At the r2SCAN + SOC level, mobile holes (h⁺) in Hf(AsO$_{4}$)F in C2/m (remark: The holes are so heavy that they may hop rather than move in bands, which the calculation assumes) shows a thermoelectric power (TEP) at 900 K with doping of 1e+18 per cubic centimetre of 868 uV/K, a thermoelectric power (TEP) at 900 K with doping of 1e+19 per cubic centimetre of 670 uV/K, a thermoelectric power (TEP) at 900 K with doping of 1e+20 per cubic centimetre of 472 uV/K and a thermoelectric power (TEP) at 900 K with doping of 1e+21 per cubic centimetre of 273 uV/K.
According to r²SCAN, Cs$_{2}$HAsO$_{4}$·2H$_{2}$O in P2$_{1}$/c has a mean phonon frequency ⟨ω⟩ for Cs atoms of 57 cm^-1, a mean phonon frequency ⟨ω⟩ for H atoms of 1671 cm^-1, a mean phonon frequency ⟨ω⟩ for As atoms of 309 cm^-1 and a mean phonon frequency ⟨ω⟩ for O atoms of 390 cm^-1.
According to r2SCAN + SOC, mobile holes (h⁺) in CdGaSbS in R3m (remark: The undoped crystal's own electrons and holes change the coefficient by 10 μV/K or more up to 10¹⁸ per cm³ at 600 K and up to 10¹⁹ at 900 K, and the second set's often at heavier doping and lower temperature too. Those values hang on the gap, and on giving electrons and holes the same relaxation time. r2SCAN usually makes a gap too narrow. HSE06 gives these bands a gap of 0.68 eV) has a thermoelectric power (TEP) at 600 K with doping of 1e+18 per cubic centimetre of 376 uV/K, a thermoelectric power (TEP) at 600 K with doping of 1e+19 per cubic centimetre of 252 uV/K and a thermoelectric power (TEP) at 600 K with doping of 1e+20 per cubic centimetre of 110 uV/K.
According to r²SCAN, CdGeAsP in Cc has a one-dimensional rms displacement of Cd atoms at 0 K of 0.045 Å, a one-dimensional rms displacement of Ge atoms at 0 K of 0.041 Å, a one-dimensional rms displacement of As atoms at 0 K of 0.042 Å and a one-dimensional rms displacement of P atoms at 0 K of 0.049 Å.
At the r²SCAN level, BiCuZrS$_{4}$ in Imma shows a mean phonon frequency ⟨ω⟩ for Bi atoms of 81 cm^-1, a mean phonon frequency ⟨ω⟩ for Cu atoms of 100 cm^-1, a mean phonon frequency ⟨ω⟩ for Zr atoms of 146 cm^-1 and a mean phonon frequency ⟨ω⟩ for S atoms of 232 cm^-1.
According to r²SCAN, Ca$_{5}$As$_{4}$P$_{4}$ in C2/m has a one-dimensional rms displacement of Ca atoms at 0 K of 0.054 Å, a one-dimensional rms displacement of As atoms at 0 K of 0.043 Å and a one-dimensional rms displacement of P atoms at 0 K of 0.050 Å.
According to r2SCAN + SOC, Ca$_{2}$ZnP$_{2}$ in Cmc2$_{1}$ has a n$_{i}$(600 K) of 1.4e+14 per cm³ and a n$_{i}$(900 K) of 2.1e+16 per cm³.
According to r²SCAN, K3Ta3O6(BO3)2 in P-62m (at 300 K) has a frequency ω at which the normalized cumulative κ$_{L}$ of 100 nm grains reaches 50% of 93 cm^-1 and a frequency ω at which the normalized cumulative κ$_{L}$ of 100 nm grains reaches 90% of 546 cm^-1.
At the r²SCAN level, CuHg$_{2}$BS$_{4}$ in I-4 shows an averaged Cu self-IFC of 61 N/m, an averaged Hg self-IFC of 67 N/m, an averaged B self-IFC of 198 N/m and an averaged S self-IFC of 162 N/m.
According to r2SCAN+U, Ba3NiO4 in R-3 has a thermal expansion coefficient along the a axis at 300 K of 12.5 ppm/K, a thermal expansion coefficient along the b axis at 300 K of 12.5 ppm/K and a coefficient of thermal expansion (CTE) in the c direction at 300 K of 25.0 ppm/K.
In the lab, WSe2 (2H, P63/mmc) shows a refractive index of 4.35 (single crystal, in the basal plane, 298 K, long-wavelength limit, interference fringes). In the lab, WSe2 (P63/mmc) shows a refractive index of 4.5 (at 589 nm, only one index listed). According to r2SCAN and r2SCAN+rVV10, WSe$_{2}$ in P6$_{3}$mc has an ordinary refractive index of 3.791 and a refractive index for light polarized along the c axis of 2.469.
At the r2SCAN+rVV10 level, K2LaBiTe4 in P2/m shows an rms displacement of Bi along the a axis at 298 K of 0.120 Å, a b-axis RMS displacement of Bi at 298 K of 0.123 Å, a square root of the c-axis mean-square displacement (MSD) of Bi at 298 K of 0.133 Å, an rms displacement of Te along the a axis at 298 K of 0.116 Å, a b-axis RMS displacement of Te at 298 K of 0.111 Å and a square root of the c-axis mean-square displacement (MSD) of Te at 298 K of 0.116 Å.
According to r²SCAN, paramelaconite (Cu$_{4}$O$_{3}$) (at 600 K) has a 50% quantile of the κ$_{L}$-weighted phonon frequency distribution of 65 cm^-1 and a 90% quantile of the κ$_{L}$-weighted phonon frequency distribution of 204 cm^-1.
At the r²SCAN level, CuGe in P6$_{3}$/mmc shows an ω$_{p}$ of 8.7 eV, a root-mean-square Fermi velocity of 1.17 ×10⁶ m/s, an ω$_{log}$ of 10 meV, an Allen–Dynes root-mean-square phonon frequency ω$_{2}$ of 13 meV, an electron-phonon coupling constant λ times mean square phonon energy of 110 meV² and an energy below which phonons contribute 50% of the EPC constant λ of 9.4 meV.
According to r²SCAN, Mn$_{3}$Fe$_{2}$Ge$_{3}$ in P6$_{3}$/mcm (remark: without LO-TO splitting) has a highest optical phonon frequency at Γ of 318 cm^-1.
According to r²SCAN, SrBi$_{3}$CuS$_{6}$ in Pmc2$_{1}$ (at 300 K) has a lattice thermal conductivity κ$_{L}$ of 0.88 W/(m·K), a lattice contribution to thermal conductivity in the isotopically pure limit of 0.89 W/(m·K), a phonon thermal conductivity κ$_{ph}$ in grains of size 100 nm of 0.75 W/(m·K), a phonon thermal diffusivity D$_{ph}$ of 0.54 mm²/s, a volumetric heat capacity at constant volume of 1.63 MJ/(m³ K) and a heat-capacity-weighted relative anharmonic linewidth (% of phonon frequency) of 7.6.
According to r²SCAN, BaSi(PO$_{4}$)$_{2}$ in C2/m has an electron-phonon contribution to the band gap temperature coefficient at 300 K (fixed lattice) of -0.83 meV/K, an electron-phonon zero-point renormalization of the band gap (fixed lattice) of -632 meV and an electron-phonon renormalization of the band gap at 300 K (fixed lattice) of -779 meV.
At the r²SCAN level, Dy$_{3}$GaO$_{6}$ in Cmc2$_{1}$ (at 600 K) shows a lattice thermal conductivity κ$_{L}$ of 3.0 W/(m·K), a lattice contribution to thermal conductivity in the isotopically pure limit of 3.0 W/(m·K), a phonon thermal conductivity κ$_{ph}$ in grains of size 100 nm of 2.3 W/(m·K), a phonon thermal diffusivity D$_{ph}$ of 1.0 mm²/s, a volumetric heat capacity at constant volume of 2.94 MJ/(m³ K) and a heat-capacity-weighted relative anharmonic linewidth (% of phonon frequency) of 4.0.
According to HSE06 + SOC, electrons in Hg2ZnS3 in P3m1 has a thermoelectric power (TEP) at 900 K with doping of 1e+18 per cubic centimetre of -361 uV/K, a thermoelectric power (TEP) at 900 K with doping of 1e+19 per cubic centimetre of -181 uV/K and a thermoelectric power (TEP) at 900 K with doping of 1e+20 per cubic centimetre of -64 uV/K.
According to r2SCAN+U, Mn3B7O13I in F-43c has a phonon free energy at 50 K of 110 meV/atom, a phonon free energy at 100 K of 109 meV/atom, a phonon free energy at 200 K of 103 meV/atom, a phonon free energy at 298 K of 93 meV/atom, a phonon free energy at 600 K of 33 meV/atom and a phonon free energy at 1000 K of -96 meV/atom.
At the r²SCAN level, the Pt(4f) photoemission peak of TiAl3-type VPt$_{3}$ (reference: platinum, in space group 225) shows a binding energy with respect to E$_{F}$ of 71.51 eV, a BE shift of 0.44 eV, an initial-state contribution to the binding energy shift of 0.11 eV and a screening correction to the initial-state core-level shift of 0.33 eV.
According to r²SCAN, Y3GaSi3 in Imm2 has a phonon energy ħω below which 50% of the resistivity ρ(77 K) arises of 16 meV.
At the r²SCAN level, Ag$_{4}$AuF$_{5}$ in Immm (remark: has imaginary modes; without LO-TO splitting) shows a highest optical phonon frequency at Γ of 442 cm^-1.
According to HSE06 + SOC, electrons in SrTiGeO5 in P21/c has a thermoelectric power (TEP) at 300 K with doping of 1e+18 per cubic centimetre of -540 uV/K, a thermoelectric power (TEP) at 300 K with doping of 1e+19 per cubic centimetre of -345 uV/K, a thermoelectric power (TEP) at 300 K with doping of 1e+20 per cubic centimetre of -172 uV/K and a thermoelectric power (TEP) at 300 K with doping of 1e+21 per cubic centimetre of -75 uV/K.